{"formula": "C₈H₇NS₂", "sg": "#4", "xc": "rVV10", "energy of formation [eV/atom]": -0.1}